DFT results

compound; space group; system; functional; remark; result; experiment
orthorhombic HfTaNi₄Si₄; Cmmm; -; GGA-PBEsol; without LO-TO splitting; highest zone-center phonon frequency 546 cm-1; -
V8N; Fm-3m; -; MACE-MPA-0 (machine-learned potential); -; lowest optical phonon at the zone centre (negative if imaginary) -65.14 cm⁻¹; -
monoclinic Al₃InSnO₈; Cm; -; r²SCAN; -; "highest zone-centre vibration of the computed cell 855.6 cm⁻¹; energy of mixing from In4SnO8 and Al4SnO8 in the C2/m structure 14.37 meV/atom"; -
hexagonal Pt₆Ge₂S; P-62m; -; WC; -; density of states within about 0.2 eV of the Fermi level 0.323 states/eV per atom; -
hexagonal ZnS; -; +4.5% [0001]/[11-20] shear strain; HSE; -; calculated band gap 3.38 eV; unstrained ZnS (2H, P63mc): band gap 3.91 eV (2 K, gap at Gamma)
orthorhombic SrLaAuS₃; Cmcm; -; LDA; doubtful: it includes the strain energy of another functional's geometry; formation energy -1.71 eV/atom; -
trigonal PdAuNiSn₂; P3m1; (10-10) biaxial strain, ε = +1%; r²SCAN; -; "density of states within about 0.2 eV of the Fermi level 0.369 states/eV per atom; energy relative to the unstrained cell 1.198 meV/atom; mean in-plane stress, positive in tension 1.177 GPa"; -
Ag2CrInO4; C2/m; -; r²SCAN; not the ground state; mean electron effective mass 0.48 m_e; -
trigonal B₂NP; P3m1; at p = 8 GPa; HSE; -; volume 8.4 Å³/atom; -
trigonal ZrTi₂S₃Se₃; P3m1; -; r²SCAN; doubtful: it includes the strain energy of another functional's geometry; formation energy -1.49 eV/atom; -
cubic Sc₃ZrO; Pm-3m; -; AM05; -; calculated band gap 0.00 eV; -
trigonal HfZrPtSe₆; P3m1; (0001)-plane biaxial strain: +1%, cell clamped out of plane; r2SCAN+SOC; -; calculated band gap 0.29 eV; -
rhombohedral Pb₂Cd₂S₃Se; R-3m; -; GGA-PBEsol; -; volume 23.1 Å³/atom; -
CdZn4Se4Te; R3m; -; Stillinger-Weber (force field); -; bulk modulus 68 GPa; -
trigonal BaTlO₆I; P312; -; CAM-B3LYP; -; calculated band gap 6.22 eV; -
tetragonal Ba₂SrRuO₆; I4/m; (001)-plane biaxial strain: -1.5%, cell clamped out of plane; PET-OMat-S (machine-learned potential); not the ground state; "energy relative to the unstrained cell 5.281 meV/atom; mean in-plane stress, positive in tension -3.657 GPa"; -
orthorhombic GaAl₂As₃; C222₁; -; HSE; -; calculated band gap 2.08 eV; -
Cu2ZnI4; I-42m; -1% uniaxial strain along [100]; r²SCAN; without LO-TO splitting; highest zone-center phonon frequency 171 cm-1; -
hexagonal Sc₄InC₂S; P-6m2; -; PET-MAD-S 1.6 (machine-learned potential); -; formation energy -1.14 eV/atom; -
cubic TaMo; Fd-3m; -; r2SCAN-L; -; volume 16.8 Å³/atom; -
tetragonal CsRbCd₂P₂; P4mm; (001) biaxial strain, ε = +0.8%; rev-vdW-DF2; -; volume 29.3 Å³/atom; -
orthorhombic AgInSe₂; Pmn2₁; -; LAK; -; density of states within about 0.4 eV of the Fermi level 0.054 states/eV per atom; -
InGa2P2As; I-4m2; +1.2% biaxial strain in the (001) plane; GGA-PBEsol; -; calculated smallest direct gap 0.646 eV; -
tetragonal Zn₄Si; I4/m; -; HSE; -; formation energy 0.18 eV/atom; -
rhombohedral NaLi₂MoF₆; R-3; -; r²SCAN; doubtful; hole mass (harmonic mean over directions) 9.322 m_e; -
orthorhombic Sr₂Cu₂Al; Immm; -; HSE; -; bulk modulus 32 GPa; -
monoclinic Cs₂TiF₄Cl₂; C2/m; at p = 1 GPa; HISS; -; volume 22.8 Å³/atom; -
orthorhombic W₃TiC₄; Cmm2; -; HSE; -; calculated band gap 0.00 eV; -
monoclinic VF₂Cl₂; P2/c; -; LDA+U; -; largest spin moment on one atom 1.010 μB; -
HfS2Br2; P-1; -; LDA; -; calculated band gap 1.45 eV; -
tetragonal Ti₃NbPd₂; P4/mmm; -; r²SCAN; -; density of states within about 0.4 eV of the Fermi level 1.181 states/eV per atom; -
NiPt5Rh2; I4/mmm; -; GGA-PBEsol; -; net magnetic moment 0.23 μB/atom; -